First-principles data

ferroelectric orthorhombic hafnium dioxide was studied in revTPSS, where its energy relative to the P21/c phase equals 18.27 meV per atom.